formula	symmetry	theory	remark	net spin moment [μ_B/atom]
ilmenite-type CaSnO3	-	r2SCAN	-	0.00
Li3TiCl6	C2/m	r2SCAN	-	0.00
SrCaFe2O6	R32	r2SCAN+U	-	0.80
TiFe6Si3	No. 160	r2SCAN	the magnetic order is undecided	0.00
CaAlZrF9	No. 1	HSE06	-	0.00
KZnSb2	P4/nmm	PBE	-	0.00
NaMoO2(IO4)	P21212	r2SCAN+rVV10	-	0.00
CoV2S4	No. 227	r2SCAN	-	0.14
Si(SeO3)2	No. 4	r2SCAN	-	0.00
YbFe4Ge2	No. 136	r2SCAN	-	1.46
ScCoH6	No. 225	r2SCAN	-	0.00
RbAlGe3O8	P-1	r2SCAN+rVV10	-	0.00
Ir2TeI4	P-1	r2SCAN+D3	-	0.00
TiMoC2	No. 166	PBE	-	0.00
GaSbO3	No. 148	r2SCAN+D4	-	0.00
PbF2	No. 225	r2SCANh	-	0.00
Hg3SO4	No. 12	r2SCAN+D4	-	0.00
Rb3Ag3Nb2S8	No. 5	r2SCAN+rVV10	-	0.00
MgMnCl4	No. 18	r2SCAN+U	-	0.00
NaPt6Zn4In	No. 139	r2SCAN	-	0.00
Bi2InTe4	No. 166	r2SCAN+rVV10	-	0.00
Rb2TaO3F	No. 107	HSEsol	-	0.00
MgTi2V2N5	No. 6	r2SCAN	-	0.00
GdHS	No. 194	PBE	-	0.00
K2PtH4	No. 123	r2SCAN	-	0.00
Fe2Ga5Ge	Pnnm	r2SCAN	-	0.12
CaPt(CN)2	P-3m1	r2SCAN	-	0.00
β-Y2Si2O7	C2/m	PBE	-	0.00
Rb3LaF6	No. 132	r2SCAN	-	0.00
Rb2AuTaS4	C2	r2SCAN+rVV10	-	0.00
YTiIr	P4/nmm	PBE	-	0.00
Sc5Ni2Te2	No. 63	PBE	-	0.00